DFT results

| crystal | system | functional | remark | result |
|---|---|---|---|---|
| noncrystalline SiO₂ surface with 4.1 OH per 100 Å² | etch step (*O)Si(OH)3 + H2O(g) + NH3(g) → *OH + NH3(g) + Si(OH)4(g) (H2O breaking the last Si-O back bond, with NH3 as the proton's relay; once the site has reacted with 2 H2O), four-coordinate Si site, Si-O = 1.60/1.61/1.63/1.64 Å in the initial state, 1.63 Å bond dissociates, 1.45 nm² periodic cell | r2SCAN+rVV10 | one patch of a glass that a learned potential made; one site of one small amorphous model; the reference surface relaxed to a lower form; the surface is metastable, as it has a lower form | change in perpendicular dipole moment per cell from the starting surface to the end of the step (positive towards the vacuum, any evolved gas removed) -0.16 e Å |
| Si(111), with one H on each top Si atom | etch step (*Si)GeH2(OH) + HF(g) + H2O(g) → *SiH + GeH2F(OH)(g) + H2O(g) (HF breaking the last Ge-Si back bond, with H2O as the proton's relay), 1.15 nm² cell | r2SCAN+rVV10 | the reference surface relaxed to a lower form; the saddle covers only part of the step | change in outward dipole moment per cell from the initial surface to the transition state 0.60 e Å; Hirshfeld charge on the reacting Si atom at the transition state -0.14 e; Hirshfeld charge on the reacting Ge atom at the transition state 0.46 e; Hirshfeld charge on the reacting F atom at the transition state -0.18 e; Hirshfeld charge on the reacting O atom at the transition state -0.09 e |